Calculated properties

Task: estimate the ωB97M-V//r2SCAN+rVV10 result for the reaction ZnCl* + F* + SiCl4(g) → ZnCl2* + SiFCl3(g) at the added Zn atom (originally bonded to 5 F) on ZnF₂(110) with an extra ZnF₂ formula unit (1.65 nm² cell) (remark: not checked against measurements).
Answer: reaction energy of ligand uptake -0.86 eV